{"compound": "aluminum arsenide", "system": "(110) surface, 6.1 Å film", "method": "PBEsol+D3", "remark": "doubtful: it includes the strain energy of another functional's geometry", "specific surface energy [J m⁻²]": 1.04}